First-principles data

Task: estimate the PET-OMat-S+D3(BJ) (machine-learned potential) result for Ga2TeSe (space group P3m1).
Answer: V/N 27.1 A^3/atom

Q: What does hybrid DFT (HSE06) give for Y5O7 (space group C2/m) (+3% uniaxial strain along [010])?
A: The density of electronic states g(E) within roughly 0.4 eV on either side of the Fermi level is 0.117 states/eV per atom, the strain energy E<sub>s</sub> is 9.187 meV per atom and the uniaxial stress (+ tensile, − compressive) is 7.163 GPa.

Task: estimate the DFT (r2SCAN) result for ZrCrW (space group P-4m2).
Answer: density of electronic states g(E) within roughly 0.4 eV on either side of the Fermi level 0.661 states/eV per atom

Task: estimate the r2SCAN+rVV10 result for orthorhombic VMo<sub>3</sub>S<sub>8</sub> (space group Pmm2).
Answer: V/N 17.8 A^3/atom

Q: What does PET-OMAD-S (machine-learned potential) give for orthorhombic Pb<sub>6</sub>Pt<sub>2</sub>SrBa (space group Amm2) (remark: without LO-TO splitting)?
A: The highest Γ-point phonon frequency is 146 cm⁻¹.

Q: What does DFT-PBEsol give for monoclinic Ni<sub>3</sub>Pt<sub>4</sub>Mn<sub>2</sub>Fe<sub>3</sub> (space group P2/m) (remark: not the ground state)?
A: The net spin moment is 1.47 μB/atom.

Q: What does evGW0@r2SCAN give for orthorhombic TiCdO<sub>3</sub> (space group Pnma) (uniaxially strained by -1.6% along [001])?
A: The onset of the high-absorption region (α ≥ 10/μm) is 4.215 eV, the reflectance (589 nm) is 17.11 %, the n at 589 nm is 2.411, the extinction coefficient k at 589 nm is 0.000, the n at 193 nm is 1.664 and the extinction coefficient k at 193 nm is 1.314.

Q: What does PET-OMat-S (machine-learned potential) give for orthorhombic Al<sub>2</sub>CoSO<sub>8</sub> (space group Cmmm) (biaxial ε<sub>∥</sub> = +1.6%, (001) plane)?
A: The V/N is 8.9 A^3/atom.

Task: estimate the PET-OMat-S (machine-learned potential) result for tetragonal Pd<sub>3</sub>Sc<sub>2</sub>Y (space group P4/mmm) (remark: without LO-TO splitting).
Answer: highest Γ-point phonon frequency 231 cm⁻¹

Q: What does MS2 give for trigonal AlY<sub>3</sub>Mg<sub>2</sub> (space group P-3m1)?
A: The computed band gap E<sub>g</sub> is 0.00 eV.

Task: estimate the rev-vdW-DF2 result for orthorhombic PSF<sub>3</sub> (space group Pmn2<sub>1</sub>) (pressurized to 2 GPa).
Answer: effective mass of electrons 0.63 m_e

Task: estimate the DFT-PBEsol result for orthorhombic SnNa<sub>2</sub>Te<sub>3</sub> (space group Cmc2<sub>1</sub>) (remark: doubtful).
Answer: hole effective mass m<sub>h</sub>* harmonically averaged over directions 0.365 m_e